{"formula": "carbon-depositing step CH3C* → CH3* + C* on the (111) face of copper", "xc": "harmonic transition-state theory on rev-vdW-DF2", "remark": "this method missed its lab check on barriers", "log10 of the forward rate constant in s⁻¹ (200 °C)": -11.8, "log10 of the forward rate constant in s⁻¹ (300 °C)": -7.5, "log10 of the forward rate constant in s⁻¹ (400 °C)": -4.4, "log10 of the backward rate constant in s⁻¹ (300 °C, per site at unit coverages)": 8.6}
{"formula": "elementary step Sc(CH3CH(CH2)CH3)Br2* + H* → ScBr2* + CH3CH(CH3)CH3* over Al3Sc(111) with mixed Al/Sc termination", "xc": "rev-vdW-DF2", "remark": "this method missed its lab check; the saddle is only one stage's, and another may be higher; DFT didn't follow the whole path", "activation barrier from the separately adsorbed reactants [eV]": 0.73}
{"formula": "Ir", "sg": "Fm-3m", "case": "N interstitial migration", "xc": "r2SCAN + harmonic transition-state theory", "remark": "this method missed its lab check on diffusivities", "log10 of the diffusivity in m²/s (100 °C)": -36.6, "log10 of the diffusivity in m²/s (400 °C)": -23.1, "log10 of the diffusivity in m²/s (800 °C)": -16.7, "activation energy of diffusion (Arrhenius slope at 400 °C) [eV]": 2.26, "log10 of the diffusion prefactor D0 in m²/s (400 °C)": -6.1}
{"formula": "Mo (110), bare", "case": "triethylaluminium adsorbed on a full inhibitor layer of butanethiol (bound by BuSH → C4H9S* + ½ H2; 5.9 per nm²), less one molecule per cell,, 1.54 nm² cell", "xc": "optB88-vdW//r2SCAN+rVV10", "remark": "not checked against measurements", "molecular adsorption energy (negative if bound) [eV]": -0.79}
{"formula": "isolated system of one neutral technetium atom and one neutral silver atom", "case": "lowest electronic state found, classical scattering by the repulsive part of the potential, by centre-of-mass energy", "xc": "scalar-relativistic r2SCAN", "remark": "not checked against measurements", "momentum-transfer cross section (at 100 eV) [Å²]": 4.85, "momentum-transfer cross section (at 300 eV) [Å²]": 3.12, "momentum-transfer cross section (at 1000 eV) [Å²]": 1.82, "momentum-transfer cross section (at 3000 eV) [Å²]": 0.994}
{"formula": "threefold-coordinated Si atom with one dangling bond and three N neighbours, near the interface between Si3N4 and the polar faces of GaN", "case": "1.0 Å into the amorphous Si3N4 from interface 2, the N face, (000-1), of GaN against Si3N4, total charge 0, reaction: Si-H → bare Si + H on a nearby anion", "xc": "HISS", "remark": "one path at one site in one model; the bonds that change differ from those named; not checked against measurements", "forward barrier [eV]": 2.10, "reverse barrier [eV]": 0.78, "reaction energy (final less initial state) [eV]": 1.32}
{"formula": "(Al, Ta)-codoped t-HfO2 (P42/nmc) with dopants on 3.12% and 3.12% of cation sites, respectively", "case": "stress-free, one quasi-random Hf30AlTaO64 cell", "xc": "GGA-PBEsol", "remark": "not checked against measurements; the tetragonal cell is distorted, and is tetragonal only on average", "calculated band gap (counting any defect levels) [eV]": 3.96}
{"formula": "OH-terminated amorphous InGaZnO4 (6.9 OH nm⁻²)", "case": "inhibitor layer of aniline (bound by aniline + OH* → C6H6N* + H2O), 1.16 nm² cell", "xc": "HSE06-D3(BJ)//r2SCAN+rVV10", "remark": "r2SCAN+rVV10 missed its lab check on layers' densities and losses; one patch of a glass that a learned potential made; sensitive to the site; the slab has a lower form", "saturation coverage (until sites run out or further molecules gain over 0.7 eV less than the first) [molecules per nm²]": 4.3}